Computed values

- Al3In4N7 (#44): PET-OMAD-S (machine-learned potential) formation energy -0.60 eV/atom